First-principles data

zinc-blende InP (space group F-43m), Si on P's site, charge -1 | DFT-PBEsol | distance from Si to In (the 4 nearest In): 2.54 Å | stretching force constant between Si and In (the 4 nearest In): 7.2 eV/Å²